First-principles data

AuCl₃ (P2₁/c), +1.5% shear strain between [001] and [010]
functional: r2SCAN+D3(BJ)
average nearest-neighbor distance ⟨dNN⟩: 2.283 Å
distance from gold to the closest atom in its first coordination shell: 2.257 Å
maximum first-shell bond length around gold: 2.356 Å

SrHF (P4/nmm)
functional: B1WC
computed direct gap Eg,dir: 3.853 eV

ordered Ta₃W₀.₅Mo₀.₅ (I4/mmm), +0.5% biaxial strain in the (110) plane
functional: r²SCAN
N(E) within ~0.2 eV of EF: 1.065 states/eV per atom
total energy per atom referenced to zero strain: 0.918 meV per atom
mean in-plane stress (negative in compression): 1.398 GPa

Bi₂Ca₃ (R3̄c), on the lattice of Sr3Bi2
functional: r²SCAN
hole eff. mass (directional harmonic avg.): 0.314 m₀

Pb₃Si₁₃ (R3m)
functional: r2SCAN-L
N(E) within ~0.4 eV of EF: 0.133 states/eV per atom

Nb₃ScYC₄ (Cm)
functional: HISS
computed bandgap: 0.00 eV

C₇H₆N₄Te (P1̄)
functional: rVV10
conduction-band effective mass: 3.70 m₀

La₂GeI₂ (R3̄m), at 8 GPa
functional: HSE06
computed bandgap: 0.26 eV

Al₅As₃Se₃ (Pmm2), at 0.5 GPa
functional: SCAN+rVV10
remark: doubtful
conduction-band effective mass: 0.33 m₀

Mo₂NbC₂ (R3̄m)
functional: SevenNet-l3i5 (machine-learned potential)
formation energy from the elements: -0.32 eV atom⁻¹

PbMgBa (P4/nmm)
functional: HSE06
cell volume per atom: 34.2 Å³/atom

PtCu3 (Pm-3m), +3% uniaxial strain along [110]
functional: r²SCAN
density: 12.70 g/cm3
average nearest-neighbor distance ⟨dNN⟩: 2.597 Å
distance from copper to the closest atom in its first coordination shell: 2.597 Å
maximum first-shell bond length around copper: 2.684 Å
strain averaged over the two transverse directions: -1.055 %

ordered Sn₀.₆₂₅Ge₀.₃₇₅O (P4mm), -0.75% biaxial strain in the (001) plane
functional: r²SCAN
remark: doubtful: the gap is so narrow that the bands may be inverted
hole eff. mass (directional harmonic avg.): 2.534 m₀

CdNiF₆ (R3̄), -2% uniaxial strain along [0001]
functional: HSE06
computed direct gap Eg,dir: 3.855 eV
hole eff. mass (directional harmonic avg.): 3.211 m₀

MnTiTe₄ (P3̄m1)
functional: LDA (VWN)
N(E) within ~0.2 eV of EF: 0.625 states/eV per atom
spin polarization near the Fermi level: -26.65 %
largest local spin magnetic moment μ_spin: 2.732 μB

Cu₁₁Ir (C2/m)
functional: HSE06
computed bandgap: 0.00 eV